## monoclinic Ga2O3, oxygen–oxygen defect pair (O_{i}–O_{i})
DFT (r2SCAN) results
E_bind for O_{i}^+ + O_{i}^+ → (O_{i}–O_{i})^2+ (energy released on pairing): -0.14 eV
E_bind for O_{i}^0 + O_{i}^0 → (O_{i}–O_{i})^0 (energy released on pairing): 0.26 eV
E_bind for O_{i}^2- + O_{i}^0 → (O_{i}–O_{i})^2- (energy released on pairing): 1.09 eV

## rutile GeO2, vacancy–hydrogen defect pair (v_{Ge}–H_{i})
PBE0 results
remark: the host may rearrange around v_Ge–H_i(0); v_Ge–H_i can rearrange into a lower defect; the host may rearrange around v_Ge(-1); v_Ge can rearrange into a lower defect
E_bind for v_{Ge}^- + H_{i}^+ → (v_{Ge}–H_{i})^0 (energy released on pairing): 2.39 eV

## wurtzite GaN (P63mc, hexagonal), phosphorus–silicon defect pair (PN–SiGa)
hybrid DFT (HSE06) results
E_bind for p-type limit, E_F = E_v (energy released on pairing): -0.20 eV
E_bind for E_F = E_v + E_g/2 (energy released on pairing): -0.04 eV
E_bind for n-type limit, E_F = E_c (energy released on pairing): -0.04 eV
E_bind for neutral pair from neutral constituents (energy released on pairing): -0.04 eV

## α-quartz SiO2 (P3221), F on O's site next to Mg on Si's site
hybrid DFT (HSE06) results
remark: the host may rearrange around F_O–Mg_Si(+2); the host may rearrange around Mg_Si(+1); a lower state of Mg_Si(+1) may be missing
E_bind for p-type limit, E_F = E_v (energy released on pairing): 1.47 eV

## InGaZnO4 (P2/m, monoclinic), hafnium–tungsten defect pair (HfIn–WIn), ordered alloy structure
PBE0 results
E_bind for Hf_{In}^+ + W_{In}^2+ → (Hf_{In}–W_{In})^3+ (energy released on pairing): -0.36 eV
E_bind for Hf_{In}^+ + W_{In}^+ → (Hf_{In}–W_{In})^2+ (energy released on pairing): -0.15 eV

## HfZrO4 (Pc), Al on Zr's site next to Ta on Hf's site, an ordered alloy
PBE0 results
remark: some electrons of Al_Zr–Ta_Hf(-4) may be the host's own; some electrons of Ta_Hf(-3) may be the host's own
E_bind for Al_{Zr}^- + Ta_{Hf}^3- → (Al_{Zr}–Ta_{Hf})^4- (energy released on pairing): -0.18 eV

## zinc-blende GaAs (F-43m), Sn on Ga's site next to Zn on Ga's site
hybrid DFT (HSE06) results
E_bind for p-type limit, E_F = E_v (energy released on pairing): 0.29 eV
E_bind for E_F = E_v + E_g/2 (energy released on pairing): 0.29 eV
E_bind for n-type limit, E_F = E_c (energy released on pairing): 0.29 eV
E_bind for neutral pair from neutral constituents (energy released on pairing): 1.64 eV

## monoclinic HfO2 (P21/c), Mg on Hf's site next to Ti on Hf's site
hybrid DFT (HSE06) results
remark: Mg_Hf–Ti_Hf(-4) may not be converged
E_bind for Mg_{Hf}^2- + Ti_{Hf}^2- → (Mg_{Hf}–Ti_{Hf})^4- (energy released on pairing): -0.69 eV